According to HSE06-D3(BJ) on r²SCAN+rVV10 geometries, atomic sulfur (one atom) on a freestanding monolayer h-BN nanosheet with a single N-site vacancy (at the top of the barrier to passing through, sides of the relaxed defect inequivalent, one called upper) has a net spin magnetic moment μ<sub>s</sub> of 1 Bohr magnetons and a calculated E<sub>LUMO</sub> − E<sub>HOMO</sub> at Γ (71 sheet atoms per periodic cell) of 2.08 eV. At the HSE06 level, defect complex of Hf_Zn and H near the interface of amorphous HfO<sub>2</sub> on amorphous InGaZn<sub>4</sub>O<sub>7</sub> (within non-crystalline InGaZn<sub>4</sub>O<sub>7</sub>, 2.1 Å from interface no. 1) (remark: one site in one model; not checked against measurements) shows a binding energy with respect to atomic H (positive = exothermic binding) at E<sub>F</sub> = E<sub>V</sub> of amorphous InGaZn<sub>4</sub>O<sub>7</sub> of 5.42 eV, a binding energy of H relative to a free H atom (positive if bound), Fermi level at midgap of amorphous InGaZn<sub>4</sub>O<sub>7</sub> of 4.19 eV and a binding energy of H relative to a free H atom (positive if bound), Fermi level at the CBM of amorphous InGaZn<sub>4</sub>O<sub>7</sub> of 2.95 eV. At the r²SCAN level, a Zn atom (bonded to 4 O at 1.93 to 2.07 Å) in a-InGaZnO<sub>4</sub> (pristine structure from quench run 6) (remark: such values missed their lab check; a learned potential made the glass) shows a ⁶⁷Zn C_Q of 19.5 MHz and an EFG tensor asymmetry of 0.32. According to r²SCAN+rVV10, polar orthorhombic (Pca21) ZrO<sub>2</sub> with Mg on 3.12% of the cation sites and compensating vacancies on 1.56% of the O sites ((001) thin film under -3% biaxial strain, one quasirandom Zr<sub>31</sub>MgO<sub>63</sub> supercell) (remark: not checked against measurements) has a tr(ε^S)/3 (static, relative) of 23.4, an out-of-plane static dielectric constant at fixed strain of 27.9, an orientationally averaged ε<sub>∞</sub> of 5.00, a low-frequency dielectric constant along [100], the long axis, at constant strain of 19.3, an ε<sub>22</sub>^S (static) of 22.9 and an ε<sub>33</sub>^S (static, polar axis c) of 27.9.